[ωB97M-V//r2SCAN+rVV10] amorphous SiO2 with 4.1 OH per nm², reaction O-H* + Ru(EtCp)2 → O-Ru(EtCp)* + EtCpH (Ru(EtCp)2 = bis(ethylcyclopentadienyl)ruthenium) at a full inhibitor layer of 1,2,4-triazole (bound by triazole + OH* → C2H2N3* + H2O; 3.4 per nm²), 1.45 nm² cell (remark: not checked against measurements; from a constrained structure, not a true saddle; one patch of a glass that a learned potential made; the slab has a lower form): apparent barrier (transition state vs. separated reactants) = 5.43 eV, activation energy from the adsorbed state = 6.33 eV